GGA-PBEsol predicts that a neutral O monovacancy in trigonal I1 Na1 Ni1 O6 [P312, #149] (27-site supercell, all Δμ = 0 relative to the elemental phases) has a formation energy of 1.78 eV.
GGA-PBEsol predicts that a neutral Al-on-Ga antisite defect (site 2 of 4) in triclinic Al1 Ga2 P1 Sb2 [P1, #1] (36-site supercell, all Δμ = 0 relative to the elemental phases) has a formation energy of -0.17 eV.
MACE-MPA-0 (machine-learned potential) predicts that a neutral Ni monovacancy (6-fold site) in tetragonal Ga1 Ni5 Se8 [I$\bar{4}$m2, #119] (28-site supercell, all Δμ = 0 relative to the elemental phases) has a formation energy of 1.32 eV.
HSE predicts that a neutral N vacancy (site 3 of 4) in TaW3N4 [Pmm2] (32-atom cell, from the pure elements) (remark: doubtful: it includes the strain energy of another functional's geometry) has a formation energy of 0.97 eV.
r²SCAN predicts that a neutral Ir monovacancy in rhombohedral Ir1 Ni3 Sc2 [R$\bar{3}$m, #166] (24-site supercell, all Δμ = 0 relative to the elemental phases) has a formation energy of 3.35 eV.
r²SCAN predicts that a neutral Au vacancy (next to 4 Au and 8 Pd) in Pd4Au3Al [I4/mmm] (32-atom cell, from the pure elements) has a formation energy of 1.39 eV.
DFT-LDA predicts that a neutral F monovacancy (site 2 of 3) in orthorhombic Cs1 F7 Y2 [Cmmm, #65] (40-site supercell, all Δμ = 0 relative to the elemental phases) (remark: doubtful: it includes the strain energy of another functional's geometry) has a formation energy of 6.99 eV.
GGA-PBEsol gives a neutral In-on-Al antisite defect in tetragonal Al2 As7 In5 [I$\bar{4}$m2, #119] (28-site supercell, all Δμ = 0 relative to the elemental phases) a formation energy of 0.43 eV.
rev-vdW-DF2 gives a neutral Se monovacancy (site 1 of 3) in orthorhombic Nb1 S2 Se6 W3 [Imm2, #44] (24-site supercell, all Δμ = 0 relative to the elemental phases) (remark: doubtful: it includes the strain energy of another functional's geometry) a formation energy of 2.62 eV.
r²SCAN gives a neutral Tc monovacancy in tetragonal Br4 Cs2 I2 Tc1 [I4/mmm, #139] (36-site supercell, all Δμ = 0 relative to the elemental phases) (remark: doubtful: a missing or small moment may come from starting with too little spin, or none) a formation energy of 2.89 eV.
r²SCAN gives a neutral In monovacancy in tetragonal In1 Sc6 Zn1 [P4/mmm, #123] (32-site supercell, all Δμ = 0 relative to the elemental phases) a formation energy of 4.08 eV.
SOGGA predicts that a neutral Zn interstitial in BaZn3Ga [I4mm] (25-atom cell, from the pure elements) (remark: doubtful: it includes the strain energy of another functional's geometry) has a formation energy of 0.65 eV.
r²SCAN predicts that neutral interstitial Kr in orthorhombic SrLu$_2$O$_4$ (strontium lutetium oxide) [Cmcm, #63] (28-site supercell, all Δμ = 0 relative to the elemental phases) (remark: doubtful) has a formation energy of 7.47 eV.
r²SCAN gives a neutral Ni-on-Ti antisite defect in cubic Au1 Ni4 Ti1 [F$\bar{4}$3m, #216] (24-site supercell, all Δμ = 0 relative to the elemental phases) a formation energy of 3.29 eV.
PET-OMat-S+D3(BJ) (machine-learned potential) gives a neutral Zn monovacancy in rhombohedral Al1 In1 Se6 Zn3 [R3, #146] (33-site supercell, all Δμ = 0 relative to the elemental phases) a formation energy of 2.21 eV.
SevenNet-0 (machine-learned potential) gives a neutral V vacancy in TiAlV2C4 [P-1] (32-atom cell, from the pure elements) a formation energy of 4.99 eV.